Simulation summary

PBE gives YF (yttrium monofluoride) (P-3m1) a mean atomic volume of 19.8 Å³/atom. r2SCAN predicts that Cd5Cs2K3P5 (Amm2) has a magnetization M of 0.00 μB/atom. HSE06 predicts that delafossite cuprous ferrite has a calculated smallest direct band-gap energy E_g,dir of 2.11 eV. r2SCAN gives LaRh4Te (P-6m2) a heat of formation of -0.47 eV/atom.